Calculations on a self-supporting film (orientation (110), thickness 2.95 nm) of ruthenium aluminide (Pm-3m) (14 atomic planes, ordered array of 7.9 O adatoms per nm² on the upper surface) with DFT-r2SCAN (remark: magnetic here, unlike the bulk, perhaps spuriously) yield a vertical distance of oxygen above the slab's uppermost atom of 0.87 Å, a shortest O–Al adsorbate–substrate distance of 1.80 Å and a shortest O–Ru adsorbate–substrate distance of 2.15 Å.